{"compound": "In5CuSe8", "space_group": "P-42m", "system": "ε_biax = +1% in the (001) plane", "method": "PBEsol", "cell length a [Å]": 5.809, "cell parameter along the c axis [Å]": 11.31, "density ρ [g/cm³]": 5.524, "average distance from each atom to its closest neighbor [Å]": 2.528, "min. Cu–1NN distance [Å]": 2.416, "distance from Cu to its farthest first-shell neighbor [Å]": 2.416}
{"compound": "Ca2CoO2Cl2", "space_group": "I4/mmm", "method": "r2SCAN", "near-Fermi-level density of states (DOS, window half-width ≈ 0.2 eV) [states/eV per atom]": 0.098, "spin polarisation in the vicinity of the Fermi level [%]": -35.50, "maximum site-projected spin moment [μ_B]": 2.345}
{"compound": "Mo2TiSi6", "space_group": "C222", "method": "PBEsol", "density ρ [g/cm³]": 5.623, "average distance from each atom to its closest neighbor [Å]": 2.513, "cell length a [Å]": 4.658, "lattice constant b [Å]": 8.025, "cell parameter along the c axis [Å]": 6.450, "average nearest-neighbor distance at the 10-coordinate Mo site [Å]": 2.629}
{"compound": "Sb2Te3 (antimony telluride)", "system": "isolated sheet, under an in-plane biaxial strain of +1%", "method": "PET-OMAD-S+D3(BJ) (machine-learned potential)", "remark": "without LO-TO splitting", "highest optical phonon frequency at Γ [cm^-1]": 180}